First-principles data

Calculations on an O atom (neighbours Ga at 1.79 Å (which has 4 O), Zn at 2.08 Å (4 O), In at 2.21 Å (6 O), In at 2.28 Å (5 O); 2.61 Å from the defect) at interstitial H (charge -1; as H on metal; nearest metals In at 1.8 Å, Zn at 2.0 Å, Zn at 2.4 Å, Zn at 2.5 Å and In at 3.2 Å) in a-InGaZnO4 at a low density of 5.24 g/cm³ with HSE06 ΔSCF on r2SCAN geometries (remark: not checked against measurements; a learned potential made the glass; usually not the lowest form at this charge; without the cell's charged background, about 0.2 eV higher per unit of positive charge) yield an O 1s XPS binding energy shift vs. the mean over O atoms in the defect-free film of -0.24 eV.